DFT results

TaNiSi (F-43m), (110) surface, 9.9 Å film by GGA-PBEsol -> γ_surf 2.0 J m-2
Ga4Al4P5As3 (Cm, #8), Si-for-P substitution (site 2 of 5), site fraction 1/10 by LDA (remark: doubtful: it includes the strain energy of another functional's geometry) -> substitutional energy 2.1 eV
TiFeB2 (Pmn21), (110) surface, 8.0 Å film by r²SCAN (remark: not the ground state) -> total magnetic moment per atom 0.5 μB per atom
PdNiGeSi(100) surface (Pmn2_1, #31), t_film = 6.7 Å by GGA-PBE -> work function Φ 4.5 eV